Relaxed structures from a DFT study of an O vacancy holding one H in amorphous In-W-Zn oxide (In:W:Zn = 3:1:2)

They can include metastable forms and reference structures, such as a clean host or a free molecule. Learned potentials proposed many of the starting structures, and made any amorphous part.

A periodic cell (HIn30O94W10Zn20, charge -1), relaxed in HSE06:
155
Lattice="12.5461 0 0 0 12.5461 0 0 0 12.5461" pbc="T T T"
O 11.182 1.602 0.316
O 6.588 3.547 0.304
O 1.524 1.935 0.437
O 4.082 0.683 0.467
O 9.556 8.511 0.548
O 11.348 10.612 0.544
O 7.49 10.783 0.545
In 1.814 8.809 0.675
W 5.261 1.987 0.795
O 0.043 4.225 0.901
O 1.621 11.05 0.904
Zn 6.378 5.392 0.958
O 1.185 6.697 1.14
O 7.159 8.203 1.132
O 4.881 10.489 1.094
O 4.671 6.303 1.199
O 9.384 12.534 1.522
O 9.254 2.67 1.648
O 4.33 3.291 1.562
In 4.971 8.358 1.594
O 12.509 8.835 1.846
O 11.98 0.021 2.138
W 10.389 1.28 2.133
W 1.131 2.551 2.094
Zn 9.403 4.465 2.227
Zn 3.557 5.07 2.153
In 8.901 7.433 2.198
In 6.241 11.727 2.168
O 7.798 5.657 2.32
W 12.201 10.75 2.33
O 5.987 1.318 2.373
In 3.061 11.015 2.355
O 3.04 8.876 2.504
O 1.898 4.057 2.653
O 10.536 6.149 2.684
Zn 12.358 7.066 2.718
O 12.041 2.534 2.809
O 2.032 1.391 3.082
O 4.478 11.848 3.43
O 5.546 7.86 3.526
O 10.99 10.456 3.477
O 1.132 10.855 3.497
O 10.151 1.237 3.905
O 8.953 8.59 3.891
O 7.136 11.005 3.892
O 3.231 5.943 3.963
O 9.166 4.052 4.205
O 5.781 4.177 4.221
Zn 5.856 2.204 4.271
Zn 6.558 9.216 4.359
Zn 1.613 4.988 4.477
O 0.086 6.189 4.484
In 3.605 8.002 4.513
In 7.483 5.202 4.586
In 10.677 5.502 4.799
O 7.5 1.48 4.918
H 0.494 0.907 5.066
Zn 4.536 5.22 5.226
In 2.31 1.214 5.285
O 4.401 1.31 5.369
O 1.799 8.584 5.45
In 4.636 11.644 5.443
In 7.994 12.072 5.443
In 9.243 2.377 5.549
O 1.575 3.308 5.498
O 8.946 6.465 5.537
O 4.784 9.577 5.46
Zn 12.361 2.407 5.722
W 9.322 8.578 5.665
In 0.974 10.449 5.661
O 11.033 8.052 5.771
O 11.006 3.792 6.033
O 9.414 10.343 6
O 7.415 8.502 6.065
O 2.659 11.729 6.166
Zn 0.763 7.201 6.255
O 4.524 6.916 6.35
O 9.486 0.432 6.553
In 11.323 11.895 6.64
O 1.87 5.505 6.69
O 6.291 11.78 6.703
O 4.062 4.069 6.796
O 7.263 4.792 6.789
In 5.596 8.712 7.185
O 11.74 1.384 7.263
Zn 4.606 1.807 7.261
O 2.503 1.996 7.421
W 2.302 3.897 7.386
O 6.404 2.369 7.561
Zn 8.008 6.58 7.568
O 9.01 2.825 7.788
O 9.402 8.087 7.774
O 0.501 3.641 8.172
In 10.881 3.703 8.157
In 4.521 5.956 8.204
O 0.446 7.108 8.197
W 7.248 3.708 8.347
O 4.731 10.269 8.314
O 6.29 7.221 8.428
O 0.944 12.124 8.404
Zn 11.134 7.452 8.45
In 2.896 11.38 8.476
O 4.601 0.287 8.574
O 1.601 9.708 8.597
O 7.264 10.062 8.621
O 10.54 11.442 8.669
W 6.239 11.576 8.657
O 7.606 0.151 8.794
In 9.589 0.903 8.818
In 0.499 1.489 8.947
O 5.658 4.453 9.011
O 2.793 4.326 9.118
O 8.307 5.3 9.064
In 9.285 9.746 9.117
O 10.994 5.54 9.165
Zn 0.466 5.346 9.333
In 12.497 10.642 9.556
O 11.104 2.208 9.695
O 3.645 7.105 9.675
In 1.773 8.028 9.668
O 11.132 8.968 9.874
O 7.526 2.99 10.068
Zn 6.699 7.182 10.282
O 2.058 1.467 10.364
Zn 4.253 0.725 10.529
O 5.887 11.639 10.519
In 9.535 5.769 10.696
O 1.256 6.406 10.836
O 3.203 11.521 10.754
Zn 5.867 3.942 10.94
O 8.517 7.606 10.929
O 9.116 0.67 11.041
O 0.409 4.076 11.005
O 12.422 12.165 10.968
O 8.984 10.337 11.13
In 2.492 3.291 11.159
O 4.529 2.539 11.321
O 6.38 9.004 11.293
O 5.901 5.857 11.44
O 0.796 9.07 11.383
Zn 7.525 12.128 11.517
Zn 11.372 3.018 11.562
Zn 4.556 10.329 11.643
In 3.893 6.46 11.694
O 9.7 4.098 11.853
In 1.715 12.511 11.924
In 11.362 8.726 12.045
In 8.34 2.523 12.058
O 11.463 6.477 12.078
In 10.651 12.257 12.054
W 7.899 9.197 12.247
O 3.662 8.491 12.251
O 2.594 4.934 12.391
W 0.507 5.578 12.392
O 6.767 1.115 12.451

A periodic cell (In30O95W10Zn20), relaxed in r2SCAN:
155
Lattice="12.5461 0 0 0 12.5461 0 0 0 12.5461" pbc="T T T"
O 2.528 4.98 0.043
O 11.184 1.521 0.227
O 6.58 3.6 0.303
O 4.24 0.669 0.431
O 9.603 8.49 0.524
O 7.51 10.865 0.54
O 1.493 1.751 0.616
O 11.44 10.652 0.709
O 12.237 4.359 0.767
In 1.805 8.761 0.805
W 5.328 2.048 0.85
Zn 6.365 5.43 0.947
O 1.575 11.028 1.037
O 7.212 8.233 1.139
O 4.661 6.301 1.175
O 1.052 6.721 1.248
O 4.915 10.488 1.153
O 9.486 12.466 1.435
O 9.293 2.673 1.636
O 4.267 3.297 1.561
In 5.007 8.341 1.586
Zn 3.43 5.028 2.015
W 10.404 1.266 2.093
O 12.187 0.183 2.185
Zn 9.511 4.472 2.235
In 8.933 7.428 2.189
O 0.023 8.93 2.201
In 6.24 11.808 2.184
W 1.043 2.179 2.318
O 7.833 5.63 2.253
W 12.317 10.827 2.434
In 3.096 11.017 2.428
O 6.016 1.408 2.453
O 3.088 8.859 2.549
O 1.783 3.766 2.614
O 10.54 6.179 2.73
O 11.895 2.599 2.803
Zn 12.344 7.1 2.86
O 1.958 1.1 3.389
O 4.493 11.966 3.427
O 5.645 7.781 3.519
O 11.09 10.831 3.695
O 1.224 10.923 3.665
O 3.215 5.815 3.84
O 8.852 8.656 3.841
O 10.1 1.035 3.885
O 7.079 11.074 3.941
O 5.751 4.119 4.155
O 9.177 4.088 4.189
Zn 6.544 9.256 4.292
Zn 5.748 2.175 4.377
Zn 1.598 4.862 4.36
In 7.41 5.225 4.459
O 0.074 6.053 4.507
In 3.672 7.864 4.451
In 10.586 5.635 4.889
O 7.442 1.503 4.994
Zn 4.519 5.153 5.164
O 1.836 8.328 5.322
O 4.71 9.557 5.403
In 4.677 11.655 5.428
In 2.145 1.085 5.546
O 4.332 1.269 5.467
In 9.197 2.447 5.519
O 1.621 3.218 5.46
O 8.727 6.514 5.504
O 10.899 7.877 5.566
W 9.244 8.641 5.628
In 11.136 12.03 5.553
In 7.934 12.12 5.557
O 0.038 0.969 5.735
O 9.392 10.441 5.85
In 1.365 10.188 5.867
Zn 12.329 2.819 6.014
O 7.382 8.669 6.065
O 10.817 3.929 6.235
Zn 0.753 7.052 6.212
O 4.548 6.857 6.295
O 2.738 11.684 6.296
O 9.622 0.557 6.513
O 1.905 5.471 6.498
O 12.086 10.56 6.631
O 4.117 4.019 6.74
O 7.2 4.717 6.749
O 6.267 11.696 6.772
In 5.553 8.722 7.149
W 2.381 3.932 7.305
Zn 4.534 1.675 7.366
Zn 8.018 6.515 7.517
O 2.544 2.023 7.561
O 6.301 2.291 7.585
O 9.429 8.075 7.68
O 8.878 2.723 7.787
O 0.444 3.561 7.994
O 0.531 7.093 8.141
In 4.465 6.043 8.231
W 7.161 3.652 8.286
O 4.69 10.238 8.347
In 10.525 3.935 8.365
O 6.332 7.225 8.385
Zn 11.207 7.468 8.367
O 1.574 9.784 8.444
O 1.009 12.402 8.393
In 2.87 11.435 8.614
O 4.556 0.266 8.745
O 7.487 0.169 8.803
In 9.501 0.824 8.785
O 7.23 10.016 8.774
In 12.218 10.844 8.818
O 10.195 11.413 8.778
W 6.178 11.51 8.763
O 8.612 5.176 8.892
O 5.655 4.544 8.989
O 2.696 4.583 8.992
In 0.615 1.708 9.072
In 9.24 9.591 9.209
Zn 0.633 5.287 9.314
O 11.181 5.659 9.29
O 11.101 2.139 9.393
O 3.623 7.284 9.669
In 1.658 8.159 9.693
O 11.25 8.974 9.713
O 7.429 3.057 10.08
Zn 6.641 7.326 10.267
O 2.037 1.403 10.587
O 5.854 11.613 10.638
Zn 4.176 0.712 10.731
In 9.598 5.911 10.693
O 8.559 7.75 10.735
O 3.161 11.431 10.833
O 12.276 11.871 10.804
Zn 5.802 4.013 10.929
O 1.336 6.407 10.854
O 9.057 0.712 11.003
O 0.5 4.011 11.001
O 6.431 9.064 11.319
O 9.254 10.309 11.294
O 4.491 2.616 11.371
O 5.885 5.942 11.395
O 0.849 9.026 11.531
Zn 7.474 12.229 11.516
In 2.426 3.131 11.655
O 9.733 4.128 11.732
In 3.826 6.493 11.66
Zn 4.555 10.3 11.712
Zn 11.446 3.117 11.765
In 1.48 12.223 11.83
In 11.34 8.929 11.877
In 10.577 12.159 11.945
In 8.351 2.588 11.989
O 11.456 6.63 11.969
O 3.674 8.511 12.313
W 7.946 9.277 12.301
W 0.441 5.679 12.398
O 6.852 1.173 12.532

A periodic cell (HIn30O94W10Zn20, charge +1), relaxed in r2SCAN:
155
Lattice="12.5461 0 0 0 12.5461 0 0 0 12.5461" pbc="T T T"
O 11.128 1.526 0.202
O 6.568 3.598 0.31
O 4.16 0.69 0.413
O 1.456 1.846 0.504
O 9.616 8.48 0.568
O 11.465 10.684 0.591
O 7.486 10.851 0.579
W 5.287 2.051 0.818
O 12.392 4.246 0.772
In 1.808 8.76 0.789
Zn 6.356 5.427 0.971
O 1.59 11.024 1.01
O 4.626 6.286 1.195
O 1.041 6.716 1.222
O 7.222 8.228 1.176
O 4.903 10.476 1.171
O 9.445 12.422 1.401
O 9.215 2.611 1.623
O 4.275 3.297 1.599
In 5.013 8.325 1.599
W 10.358 1.22 2.037
O 12.137 0.157 2.104
Zn 3.449 5.023 2.084
O 12.516 8.932 2.115
W 1.009 2.349 2.189
Zn 9.377 4.433 2.162
In 8.954 7.406 2.227
In 6.21 11.798 2.215
O 7.795 5.649 2.295
O 6.045 1.387 2.393
W 12.285 10.842 2.38
In 3.099 10.977 2.411
O 3.071 8.828 2.548
O 1.777 3.89 2.608
O 10.553 6.093 2.648
O 11.869 2.596 2.766
Zn 12.306 7.11 2.811
O 1.885 1.195 3.236
O 4.391 12.066 3.411
O 5.641 7.747 3.522
O 1.22 10.928 3.602
O 11.116 10.856 3.682
O 10.108 0.996 3.848
O 3.192 5.792 3.926
O 8.936 8.673 3.852
O 6.946 11.046 4.019
O 9.115 4.03 4.156
O 5.809 4.148 4.228
Zn 5.944 2.215 4.29
Zn 6.635 9.149 4.317
Zn 1.565 4.858 4.463
In 7.455 5.299 4.542
O 0.071 6.11 4.468
In 3.669 7.85 4.465
In 10.675 5.397 4.749
O 7.532 1.393 4.943
In 2.538 1.186 5.243
Zn 4.527 5.131 5.214
O 4.603 1.274 5.424
O 1.629 3.098 5.393
O 9 6.491 5.432
O 1.857 8.336 5.405
O 4.706 9.555 5.378
In 4.812 11.623 5.363
In 9.22 2.41 5.5
In 11.401 12.431 5.473
W 9.365 8.596 5.644
In 8.039 12.039 5.565
O 11.086 8.097 5.703
In 1.364 10.246 5.694
Zn 12.432 2.318 5.911
O 9.35 10.374 5.933
O 11.009 3.684 6.03
O 7.417 8.462 6.069
Zn 0.697 7.07 6.227
O 2.749 11.775 6.192
O 4.537 6.904 6.283
O 9.665 0.545 6.568
O 1.469 5.237 6.65
O 12.187 10.838 6.59
O 7.189 4.957 6.78
O 6.334 11.64 6.782
O 3.937 4.253 6.868
In 5.563 8.73 7.105
H 0.988 0.196 7.359
Zn 4.714 1.676 7.352
O 2.737 1.947 7.368
W 2.228 3.754 7.392
O 6.388 2.482 7.48
Zn 7.966 6.682 7.551
O 8.937 2.898 7.716
O 9.448 8.066 7.72
O 0.365 3.04 7.91
In 10.792 3.793 8.16
In 4.487 6.039 8.186
O 0.546 7.161 8.194
O 1 0.009 8.306
W 7.224 3.812 8.307
O 4.716 10.24 8.344
O 6.249 7.305 8.449
Zn 11.206 7.458 8.355
O 1.56 9.907 8.555
In 2.952 11.453 8.604
O 4.597 0.281 8.723
O 7.43 0.254 8.796
In 9.419 0.854 8.775
O 7.302 10.047 8.802
In 12.199 10.823 8.775
W 6.219 11.494 8.758
O 5.618 4.54 9.023
O 8.4 5.357 9.009
O 10.23 11.456 8.95
O 2.435 4.293 9.131
O 11.142 5.565 9.143
Zn 0.612 5.373 9.328
In 9.271 9.569 9.276
In 0.339 1.609 9.539
O 10.901 2.176 9.549
O 3.534 7.152 9.656
In 1.667 8.2 9.724
O 11.282 8.979 9.732
O 7.483 3.082 10.04
Zn 6.716 7.293 10.292
O 2.141 1.389 10.518
O 5.863 11.593 10.633
Zn 4.274 0.715 10.719
In 9.604 5.859 10.662
O 12.423 12.206 10.696
O 8.618 7.775 10.758
O 3.192 11.438 10.81
O 0.395 3.946 10.898
Zn 5.845 4.033 10.939
O 1.273 6.413 10.861
O 9.02 0.686 11.014
O 6.452 9.05 11.345
O 9.257 10.318 11.34
O 4.515 2.639 11.356
In 2.456 3.23 11.397
O 5.925 5.955 11.445
O 0.831 9.022 11.534
Zn 7.477 12.185 11.566
In 3.868 6.488 11.667
Zn 4.581 10.286 11.702
Zn 11.353 3.187 11.828
In 10.618 12.161 11.833
O 9.655 4.187 11.888
In 11.33 8.861 11.919
In 1.62 12.321 11.915
In 8.326 2.562 11.975
O 11.433 6.528 11.967
O 3.681 8.509 12.296
W 7.956 9.268 12.34
O 6.767 1.181 12.438
W 0.467 5.648 12.398
O 2.524 4.977 12.503

A periodic cell (HIn30O94W10Zn20, charge +1), relaxed in HSE06:
155
Lattice="12.5461 0 0 0 12.5461 0 0 0 12.5461" pbc="T T T"
O 11.147 1.471 0.217
O 6.598 3.594 0.321
O 4.207 0.707 0.413
O 1.483 1.858 0.489
O 11.441 10.67 0.46
O 9.595 8.507 0.561
O 7.441 10.818 0.652
W 5.317 2.063 0.814
O 12.517 4.171 0.78
In 1.825 8.736 0.756
Zn 6.389 5.436 0.977
O 1.588 11.003 0.955
O 4.647 6.276 1.215
O 1.094 6.653 1.165
O 7.202 8.19 1.168
O 4.864 10.465 1.21
O 9.371 12.451 1.419
O 9.272 2.614 1.627
O 4.312 3.297 1.606
In 4.996 8.319 1.627
O 12.494 8.849 1.911
O 12.03 0.051 2.11
W 10.349 1.175 2.057
W 1.014 2.475 2.123
Zn 9.383 4.424 2.207
Zn 3.541 5.028 2.178
In 8.951 7.426 2.225
In 6.12 11.803 2.241
O 7.817 5.657 2.319
W 12.189 10.757 2.291
O 6.042 1.377 2.391
In 3.018 10.947 2.416
O 1.813 3.973 2.62
O 3.036 8.818 2.552
O 11.888 2.568 2.726
O 10.543 6.118 2.671
Zn 12.318 7.075 2.752
O 1.822 1.289 3.179
O 10.935 10.559 3.422
O 4.275 12.075 3.408
O 5.592 7.794 3.546
O 1.084 10.837 3.54
O 10.139 0.972 3.871
O 8.778 8.639 3.875
O 3.223 5.831 3.983
O 6.841 11.095 4.06
O 9.147 4.05 4.189
O 5.827 4.187 4.246
Zn 5.971 2.244 4.285
Zn 6.643 9.156 4.338
Zn 1.585 4.899 4.477
O 0.076 6.138 4.472
In 3.657 7.892 4.497
In 7.487 5.296 4.556
In 10.676 5.466 4.777
O 7.56 1.433 4.952
In 2.589 1.229 5.127
Zn 4.572 5.189 5.256
In 4.783 11.62 5.345
O 4.63 1.279 5.399
O 1.674 3.117 5.387
O 1.86 8.396 5.435
O 4.685 9.573 5.424
In 9.238 2.433 5.518
O 8.983 6.498 5.461
O 11.013 8.139 5.623
W 9.311 8.62 5.649
In 1.304 10.297 5.62
In 8.004 12.074 5.566
In 11.453 0.051 5.652
Zn 12.465 2.45 5.941
O 9.281 10.392 5.886
O 2.673 11.835 6.031
O 11 3.756 6.059
O 7.384 8.454 6.117
Zn 0.759 7.074 6.233
O 4.509 6.937 6.34
O 9.628 0.562 6.601
O 12.157 10.872 6.58
O 1.514 5.235 6.665
O 7.176 4.958 6.794
O 6.291 11.697 6.796
O 3.971 4.272 6.887
In 5.543 8.738 7.131
Zn 4.727 1.615 7.338
O 2.75 1.956 7.323
H 1.263 0.156 7.362
W 2.288 3.752 7.381
O 6.365 2.501 7.528
Zn 7.949 6.703 7.559
O 8.922 2.928 7.711
O 9.452 8.108 7.708
O 0.395 3.089 7.92
In 10.773 3.781 8.175
In 4.503 6.06 8.226
O 0.512 7.154 8.175
W 7.22 3.826 8.313
O 1.103 12.52 8.295
Zn 11.183 7.461 8.392
O 4.722 10.238 8.373
O 6.237 7.329 8.481
O 1.549 9.892 8.611
O 4.58 0.256 8.74
In 2.97 11.386 8.746
O 7.428 0.261 8.804
In 9.416 0.832 8.784
O 7.31 10.081 8.781
In 12.213 10.818 8.781
W 6.225 11.509 8.761
O 5.631 4.563 9.037
O 8.382 5.377 9.016
O 10.253 11.443 8.969
O 2.469 4.245 9.125
O 11.113 5.552 9.14
Zn 0.582 5.306 9.276
In 9.262 9.568 9.309
In 0.386 1.592 9.475
O 10.942 2.111 9.452
O 3.504 7.115 9.691
In 1.645 8.144 9.708
O 11.254 8.976 9.777
O 7.504 3.106 10.039
Zn 6.753 7.276 10.311
O 2.152 1.384 10.508
O 5.884 11.603 10.63
Zn 4.325 0.708 10.749
In 9.598 5.834 10.663
O 12.459 12.221 10.653
O 1.189 6.362 10.804
O 8.642 7.753 10.769
O 0.387 3.913 10.888
Zn 5.874 4.027 10.944
O 3.209 11.44 10.877
O 9.044 0.703 11.006
In 2.487 3.232 11.326
O 9.109 10.377 11.318
O 4.54 2.642 11.369
O 6.456 9.047 11.357
O 5.943 5.948 11.463
O 0.848 8.937 11.509
Zn 7.515 12.165 11.596
In 3.913 6.481 11.692
Zn 4.596 10.283 11.745
O 9.686 4.145 11.841
In 10.648 12.175 11.77
Zn 11.383 3.151 11.879
In 1.617 12.354 11.924
In 8.341 2.555 11.974
O 11.441 6.459 12.029
In 11.368 8.785 11.956
O 3.709 8.484 12.321
O 6.791 1.188 12.437
O 2.552 4.975 12.394
W 0.501 5.599 12.358
W 7.927 9.284 12.369

A periodic cell (HIn30O94W10Zn20, charge +1), relaxed in r2SCAN:
155
Lattice="12.5461 0 0 0 12.5461 0 0 0 12.5461" pbc="T T T"
O 2.526 4.891 0.108
O 11.232 1.606 0.218
O 6.576 3.617 0.332
O 4.333 0.624 0.514
O 9.594 8.572 0.466
O 7.481 10.84 0.522
O 1.546 1.697 0.642
O 11.443 10.687 0.574
In 1.798 8.766 0.729
O 12.213 4.407 0.836
W 5.385 2.04 0.904
Zn 6.375 5.466 0.955
O 1.589 11.012 0.991
O 7.198 8.234 1.084
O 4.855 10.43 1.117
O 4.632 6.273 1.17
O 1.151 6.704 1.29
O 9.449 12.526 1.411
O 9.278 2.768 1.548
O 4.308 3.261 1.629
In 4.989 8.308 1.555
W 10.381 1.343 2.034
O 12.529 8.909 1.999
Zn 3.442 4.994 2.053
In 6.134 11.789 2.087
O 12.103 0.138 2.186
Zn 9.557 4.549 2.204
In 8.939 7.514 2.16
W 1.054 2.127 2.335
O 7.855 5.688 2.258
W 12.217 10.796 2.408
In 3.042 10.945 2.429
O 6.136 1.391 2.488
O 3.058 8.811 2.533
O 1.846 3.663 2.699
O 10.552 6.279 2.72
O 11.931 2.609 2.755
Zn 12.39 7.14 2.836
O 4.37 12.046 3.365
O 1.814 0.972 3.473
O 5.611 7.704 3.483
O 10.948 10.603 3.542
O 1.123 10.837 3.636
O 10.02 1.348 3.768
O 3.197 5.726 3.895
O 8.797 8.709 3.87
O 6.856 11.028 3.91
O 5.826 4.125 4.2
O 9.269 4.152 4.184
Zn 6.513 9.147 4.29
Zn 6.009 2.207 4.381
Zn 1.564 4.787 4.44
In 7.475 5.249 4.44
In 3.654 7.798 4.428
O 0.145 6.111 4.481
In 10.666 5.69 4.877
H 9.647 12.308 5.005
O 7.64 1.548 5.169
Zn 4.53 5.094 5.195
In 4.761 11.587 5.32
In 2.513 1.196 5.428
O 4.596 1.269 5.432
O 1.87 8.327 5.376
O 4.681 9.511 5.38
In 7.899 12.059 5.359
In 9.435 2.514 5.529
O 1.485 3.026 5.486
O 8.767 6.501 5.543
O 10.88 7.889 5.579
W 9.187 8.535 5.65
In 1.389 10.232 5.735
O 7.305 8.511 6.053
Zn 12.31 2.725 6.245
O 9.249 10.268 6.243
O 2.762 11.755 6.167
O 10.939 4.147 6.31
O 4.512 6.839 6.29
Zn 0.839 7.029 6.275
In 10.822 11.834 6.329
O 11.033 1.349 6.51
O 1.733 5.283 6.561
O 12.183 10.426 6.724
O 6.321 11.706 6.7
O 4.056 4.076 6.817
O 7.24 4.728 6.792
In 5.501 8.672 7.157
Zn 4.693 1.713 7.344
O 2.72 1.965 7.489
W 2.31 3.816 7.456
O 6.445 2.264 7.594
Zn 8.029 6.526 7.583
O 8.981 2.695 7.766
O 9.44 8.018 7.771
O 0.483 3.326 8.104
In 4.514 5.947 8.188
O 0.598 7.151 8.217
O 0.971 12.478 8.216
W 7.227 3.66 8.306
O 4.719 10.29 8.278
In 10.553 4.034 8.379
O 6.322 7.178 8.39
Zn 11.254 7.526 8.414
O 1.705 9.866 8.532
In 2.91 11.572 8.536
O 10.312 11.667 8.477
O 7.626 0.094 8.699
O 4.635 0.29 8.697
O 7.219 9.973 8.713
W 6.231 11.515 8.689
O 8.671 5.149 8.916
In 12.374 10.819 8.916
In 9.474 1.034 9.024
O 5.69 4.462 9.022
In 9.265 9.77 9.025
O 2.649 4.501 9.102
In 0.392 1.534 9.327
Zn 0.679 5.403 9.446
O 11.234 5.728 9.358
O 3.713 7.222 9.617
O 11.03 2.358 9.691
In 1.827 8.197 9.714
O 11.203 9.142 9.7
O 7.534 3.012 10.088
Zn 6.558 7.312 10.279
O 2.047 1.393 10.575
O 5.926 11.675 10.565
In 9.599 5.965 10.728
O 12.327 12.153 10.705
Zn 4.344 0.666 10.757
O 8.464 7.708 10.818
O 3.236 11.472 10.796
Zn 5.826 3.968 10.958
O 1.499 6.481 10.966
O 9.088 0.732 11.079
O 0.522 4.086 11.056
O 9.09 10.391 11.118
O 6.35 9.077 11.286
O 4.521 2.559 11.41
O 5.851 5.899 11.403
O 0.866 9.14 11.429
In 2.452 3.099 11.642
Zn 7.519 12.204 11.555
Zn 11.389 3.199 11.705
In 3.785 6.43 11.654
Zn 4.564 10.245 11.653
O 9.709 4.248 11.829
In 11.384 8.913 11.889
In 1.573 12.234 11.854
O 11.558 6.688 11.984
In 10.634 12.23 11.993
In 8.365 2.652 12.056
W 7.921 9.267 12.209
O 3.645 8.473 12.251
O 6.876 1.193 12.513
W 0.492 5.665 12.469

A periodic cell (HIn30O94W10Zn20, charge +1), relaxed in HSE06:
155
Lattice="12.5461 0 0 0 12.5461 0 0 0 12.5461" pbc="T T T"
O 2.522 4.903 0.114
O 11.261 1.605 0.218
O 6.581 3.609 0.332
O 4.35 0.626 0.514
O 9.589 8.576 0.472
O 7.482 10.822 0.527
O 11.435 10.691 0.56
O 1.566 1.689 0.691
In 1.783 8.758 0.74
O 12.206 4.429 0.82
W 5.394 2.032 0.896
Zn 6.372 5.443 0.978
O 1.588 11.015 0.974
O 7.198 8.232 1.094
O 4.855 10.422 1.123
O 4.645 6.277 1.173
O 1.124 6.711 1.261
O 9.463 0.001 1.39
O 9.306 2.773 1.525
O 4.322 3.251 1.616
In 4.976 8.305 1.562
W 10.389 1.349 2.025
O 12.527 8.923 2.002
Zn 3.451 4.997 2.053
In 6.121 11.769 2.102
O 12.104 0.143 2.177
Zn 9.564 4.547 2.222
In 8.933 7.519 2.166
O 7.865 5.691 2.277
W 1.05 2.112 2.364
W 12.209 10.8 2.381
In 3.038 10.937 2.407
O 6.131 1.371 2.47
O 3.043 8.82 2.534
O 11.93 2.607 2.745
O 1.845 3.637 2.719
O 10.536 6.291 2.735
Zn 12.368 7.134 2.818
O 4.365 11.997 3.374
O 1.784 0.974 3.52
O 5.578 7.743 3.485
O 10.945 10.612 3.5
O 1.11 10.846 3.603
O 10.01 1.34 3.742
O 3.202 5.749 3.89
O 8.805 8.691 3.888
O 6.874 11.03 3.902
O 5.854 4.146 4.206
O 9.306 4.142 4.198
Zn 6.519 9.152 4.31
Zn 6.002 2.216 4.378
Zn 1.567 4.807 4.434
In 3.649 7.822 4.436
In 7.519 5.22 4.45
O 0.135 6.122 4.479
In 10.675 5.695 4.891
H 9.622 12.309 5.011
O 7.647 1.569 5.161
Zn 4.556 5.139 5.177
In 4.739 11.576 5.335
In 7.87 12.087 5.347
O 4.587 1.253 5.421
O 1.885 8.365 5.395
O 4.697 9.512 5.397
In 2.513 1.201 5.453
In 9.45 2.499 5.525
O 1.491 3.029 5.505
O 8.778 6.494 5.542
O 10.874 7.891 5.604
W 9.189 8.527 5.66
In 1.362 10.265 5.67
O 7.315 8.496 6.065
O 9.267 10.251 6.231
O 2.745 11.752 6.159
Zn 12.313 2.766 6.286
O 10.928 4.162 6.336
O 4.501 6.847 6.323
Zn 0.854 7.05 6.276
In 10.797 11.849 6.334
O 11.044 1.357 6.461
O 1.745 5.292 6.528
O 12.208 10.499 6.713
O 6.312 11.727 6.691
O 4.064 4.058 6.75
O 7.275 4.712 6.79
In 5.512 8.672 7.16
Zn 4.698 1.68 7.337
W 2.358 3.839 7.402
O 2.725 1.983 7.493
O 6.437 2.278 7.602
Zn 8.019 6.531 7.595
O 8.976 2.68 7.779
O 9.431 8.025 7.782
O 0.529 3.368 8.121
In 4.496 5.982 8.226
O 0.585 7.142 8.216
W 7.221 3.664 8.302
O 4.737 10.29 8.267
O 1.011 12.484 8.264
In 10.519 4.029 8.387
O 6.312 7.189 8.405
Zn 11.247 7.523 8.437
In 2.92 11.531 8.545
O 10.309 11.677 8.466
O 1.685 9.867 8.601
O 7.625 0.093 8.686
O 4.629 0.268 8.695
O 7.23 9.995 8.693
W 6.24 11.521 8.687
O 8.658 5.143 8.921
In 12.377 10.842 8.911
In 9.476 1.031 9.032
O 5.69 4.476 8.983
O 2.704 4.557 9.023
In 9.27 9.787 9.01
In 0.45 1.577 9.307
Zn 0.671 5.352 9.414
O 11.216 5.711 9.356
O 11.061 2.334 9.645
O 3.689 7.246 9.646
In 1.79 8.171 9.722
O 11.194 9.163 9.697
O 7.514 3.024 10.082
Zn 6.555 7.288 10.3
O 5.946 11.675 10.543
O 2.029 1.404 10.628
Zn 4.344 0.667 10.749
In 9.597 5.946 10.729
O 12.332 12.122 10.712
O 3.245 11.472 10.802
Zn 5.812 3.955 10.938
O 1.48 6.445 10.942
O 8.443 7.648 10.878
O 9.106 0.724 11.076
O 0.541 4.072 11.07
O 9.05 10.348 11.099
O 6.352 9.066 11.298
O 4.509 2.557 11.422
O 5.796 5.873 11.382
O 0.843 9.086 11.454
Zn 7.533 12.193 11.568
In 2.451 3.079 11.725
Zn 11.4 3.189 11.692
In 3.772 6.435 11.667
Zn 4.553 10.228 11.664
O 9.711 4.209 11.771
In 1.571 12.212 11.83
In 11.364 8.915 11.882
In 8.355 2.652 12.043
O 11.548 6.681 11.967
In 10.668 12.261 11.994
W 7.912 9.254 12.217
O 3.63 8.462 12.28
W 0.48 5.669 12.444
O 6.874 1.203 12.489
